Computed values

low-density amorphous InGaZnO4 (5.24 g/cm³), Zn atom (bonded to 4 O; 3.80 Å from the defect) at interstitial H (charge -1; as H on metal; nearest metals Zn at 1.8 Å, In at 1.9 Å, In at 2.8 Å, Ga at 2.8 Å and In at 3.1 Å); r2SCAN meta-GGA (remark: not checked against measurements; a learned potential made the glass; usually not the lowest form at this charge; without the cell's charged background, about 0.2 eV higher per unit of positive charge; with the core hole its sign may differ); ΔEB(Zn 1s, initial state) with respect to the pristine-film Zn average: 0.07 eV; initial-state ΔBE(Zn 1s) vs. the same atom without the defect: -0.04 eV
amorphous indium-zinc oxide (1:3 In:Zn), Zn atom (bonded to 4 O; 3.74 Å from the defect) at interstitial H (charge -1; as a hydroxyl; nearest metals Zn at 2.3 Å, Zn at 2.5 Å, Zn at 2.6 Å, In at 2.7 Å and Zn at 3.0 Å); r2SCAN meta-GGA (remark: not checked against measurements; a learned potential made the glass; it may ionize in a larger cell; metals trap two of the electrons, and in HSE06 such forms are almost never as stable as charge +1; without the cell's charged background, about 0.2 eV higher per unit of positive charge; with the core hole its sign may differ); ΔEB(Zn 1s, initial state) with respect to the pristine-film Zn average: 0.26 eV; initial-state ΔBE(Zn 1s) vs. the same atom without the defect: 0.02 eV